At the PBE level, NdFeAuSi$_{3}$ (space group No. 187) shows an enthalpy of formation of -0.28 eV per atom.
At the PBE level, CdZn$_{2}$SnSe$_{2}$Te$_{2}$ (space group No. 35) shows an enthalpy of formation of -0.40 eV per atom.
At the PBE level, Sr$_{2}$HfTiO$_{6}$ (space group No. 87) shows an enthalpy of formation of -3.27 eV per atom.
According to PBEsol, Li4NiHg2Sn (space group R3m) has an enthalpy of formation of -0.36 eV per atom.
According to PBE, IrCoSi$_{4}$ (space group No. 166) has an enthalpy of formation of -0.38 eV per atom.
According to PET-MAD-S 1.6 (machine-learned potential), SbBN$_{2}$ (space group No. 146) (remark: doubtful: it includes the strain energy of another functional's geometry) has an enthalpy of formation of -0.41 eV per atom.
According to SevenNet-0 (machine-learned potential), rhombohedral NaAsF6 (space group R-3) has an enthalpy of formation of -2.34 eV per atom.
At the PBEsol level, GeSi$_{2}$O$_{6}$ (space group No. 21) shows an enthalpy of formation of -2.42 eV per atom.
According to PBE+D3(BJ), HfZrSnS6 (space group P3m1) has an enthalpy of formation of -1.29 eV per atom.
According to MS2, Cd$_{6}$ZnSeTe$_{6}$ (space group No. 8) (remark: doubtful: it includes the strain energy of another functional's geometry) has an enthalpy of formation of -0.42 eV per atom.
According to PBEsol, CsScI4 (space group Cmmm) has an enthalpy of formation of -1.48 eV per atom.
According to PBE+D3(BJ), Sn4S5Se3 (space group Pm) (Pm order with 33% unlike pairs) has an enthalpy of formation of -0.46 eV per atom.
According to r²SCAN+rVV10, TiMo$_{3}$Se$_{8}$ (space group No. 44) has an enthalpy of formation of -0.82 eV per atom.
At the PET-MAD-S 1.6 (machine-learned potential) level, SnHf$_{2}$CGe$_{2}$ (space group No. 156) (remark: doubtful: it includes the strain energy of another functional's geometry) shows an enthalpy of formation of 0.27 eV per atom.
According to r²SCAN, TiWO$_{4}$ (space group No. 65) (remark: doubtful: it includes the strain energy of another functional's geometry) has an enthalpy of formation of -2.62 eV per atom.
According to BLYP, Pd$_{2}$GeSi (space group No. 21) (remark: doubtful: it includes the strain energy of another functional's geometry) has an enthalpy of formation of 0.02 eV per atom.